DFT results

Formula, Space group, Case, Method, Result
HfBaAs2, No. 194, "(11-20) face, 4.0 Å thick film", HSE, calculated band-gap energy 1.57 eV
In4NP3, No. 38, "C substitutional on N (C_N), sublattice concentration 1/4", HSE, calculated E_gap (HOMO-LUMO) 0.000 eV